Simulation summary

With RPBE//r²SCAN+rVV10, we obtain for the reaction Al* + 3 F* + 2 SiI4(g) → Al vacancy + AlFI2(g) + 2 SiFI3(g) at a top Al atom (originally bonded to 6 F) on α-AlF₃(011̄2) at the hexacoordinated surface site (1.92 nm² cell) (remark: r2SCAN+rVV10 missed its lab check on which materials etch) an overall reaction energy, normalised to the number of atoms removed of 2.91 eV.